DFT results

At the r2SCAN meta-GGA level, vanadium technetium boride (VTcB2) in Pmc21 shows a formation energy of -0.66 eV atom⁻¹.
At the r2SCAN meta-GGA level, vanadium nitride (VN) in I41md shows a formation energy of -1.33 eV atom⁻¹. Experimentally, VN (Fm-3m) has a formation enthalpy of -217.2 kJ/mol, or -1.126 eV/atom (298 K).
At the r2SCAN+U level, silver cobalt chloride (Ag3CoCl8) in P-3 shows a formation energy of -0.62 eV atom⁻¹.
At the r2SCAN meta-GGA level, Cd3SeO6 in R3 shows a formation energy of -1.03 eV atom⁻¹.